LDA gives In_Ca (site 1 of 3) in monoclinic MgCa5S6 (C2/m, monoclinic) (In doping level: 20%) (remark: doubtful) a net spin moment of the cell of 0.000 μB and a largest spin moment on one atom of 0.000 μB.
HSE06 predicts that tetragonal Al2BaS4 (P4/nbm, tetragonal) has an energy of formation of -1.7 eV per atom.
PBEsol predicts that a (10-11) film of SiO2 (about 14 Å thick) has an ionization potential of 7.0 eV.
N12 predicts that the (10-10) face of trigonal Al2Pd3Hf (P-3m1, trigonal) (slab thickness = 7.7 Å) has a density of states within about 0.2 eV of the Fermi level of 0.583 states/eV per atom.
rigid-ion Morse (force field) predicts that SrCa5O6 (C2/m) has a shear modulus (Hill average) of 60.34 GPa, a Young's modulus (Hill average) of 153.0 GPa, a Poisson's ratio (Hill average) of 0.268, a longitudinal speed of sound in a polycrystal of 7.116 km/s, a transverse speed of sound in a polycrystal of 4.007 km/s and an elastic Debye temperature of 548.9 K.
r2SCAN gives a vanadium-for-molybdenum substitution in a sheet of MgTeMoO6 (1 out of 4) a lattice constant a of 4.972 Å, a lattice constant b of 5.259 Å, a height between the outermost atoms of 7.638 Å, a mean distance from the doped site to its 4 nearest neighbours of 1.735 Å and a change in area per atom of -1.366 %.
r2SCAN gives the (110) face of cubic IrYCa (F-43m, cubic) (slab thickness = 21.4 Å) a surface energy of 1.0 J/m².
r2SCAN predicts that the (001) face of tetragonal Sr2OPo (P4/nmm, tetragonal) (slab thickness = 9.5 Å) has an electron affinity of 1.9 eV.
PET-MAD-S 1.6 (machine-learned potential) predicts that Pt_Zn (q = 0) (next to 8 La) in monoclinic Zn5PtLa6 (C2/m, monoclinic) (vs. pure elements, 36 atoms/cell) has a defect formation energy of -1.8 eV.
HSE12s predicts that the (100) surface of Pt8In (I4/mmm) (16.8 Å film) (remark: doubtful: it includes the strain energy of another functional's geometry) has a surface energy of 2.0 J/m².
HSE06 gives V_Ni (q = 0) in tetragonal Al3NiRh2 (P4/mmm, tetragonal) (vs. pure elements, 24 atoms/cell) (remark: doubtful: it includes the strain energy of another functional's geometry) a defect formation energy of 1.2 eV.
r2SCAN predicts that a neutral Ge interstitial in La2Ni2GeAs (P-6m2) (24-atom cell) has a largest shift of a host atom of 2.157 Å.
HSE06 predicts that V_Cl (q = 0) in monoclinic Rb5H3Cl2 (C2/m, monoclinic) (30-atom host supercell) has a computed widest gap near the Fermi level of 2.358 eV, a computed gap between filled and empty levels of 0.692 eV, a net spin moment of the cell of 1 μB and a largest spin moment on one atom of 0.014 μB.
BLYP gives V_B (q = 0) (site 1 of 2) in monoclinic AlGaB2P4 (Cm, monoclinic) (vs. pure elements, 32 atoms/cell) (remark: doubtful: it includes the strain energy of another functional's geometry) a defect formation energy of 3.0 eV.
vdW-DF2 gives the (11-20) face of trigonal Pb3Se2Te (P-3m1, trigonal) (slab thickness = 8.8 Å) (remark: doubtful: it includes the strain energy of another functional's geometry) a surface energy of 0.3 J/m².
PBEsol predicts that the (110) face of tetragonal AlFe2 (I41/amd, tetragonal) (slab thickness = 7.6 Å) has a density of states within about 0.2 eV of the Fermi level of 0.889 states/eV per atom, a spin polarisation near the Fermi level of -52.27 % and a largest spin moment on one atom of 2.573 μB.
sX-LDA gives the (111) face of L12 Pd3Y (Pm-3m, cubic) (slab thickness = 11.7 Å) a computed band gap of 0.0 eV. In the lab, bulk Pd3Y (Pm-3m) shows a band gap of 0 eV (a metal, no gap).
r²SCAN+rVV10 gives a sheet of triclinic MoNCl3 (P-1, triclinic) (1-layer-thick film) a mean distance to the nearest neighbour of 2.052 Å, a height between the outermost atoms of 5.970 Å, a lattice constant a of 8.141 Å and a lattice constant b of 9.115 Å.
HSE06 gives Pb substituting for Sn (site 2 of 3) in La2Ni3IrSn4 (C222) (1 in 12) a density of states within about 0.4 eV of the Fermi level of 0.501 states/eV per atom.
TM gives C_B in tetragonal FeW2B2 (P4/mbm, tetragonal) (1 out of 12) (remark: doubtful: it includes the strain energy of another functional's geometry) a substitution energy of 2.1 eV.
PET-OMat-S (machine-learned potential) predicts that Sr2FeO3 (Immm) has a volume of 15 Å³ per atom.
r2SCAN predicts that monoclinic Sn5V3Ge (C2, monoclinic) has an energy of formation of 0.1 eV per atom.
mBEEF predicts that Cd substituting for Ag (12-fold site) in Ag3Cu4 (I4/mmm) (1 in 15) has a density of states within about 0.4 eV of the Fermi level of 0.276 states/eV per atom.
HSE06 predicts that the (110) face of tetragonal MoTa (I4/mmm, tetragonal) (slab thickness = 4.8 Å) (remark: doubtful: it includes the strain energy of another functional's geometry) has a surface energy of 3.4 J/m².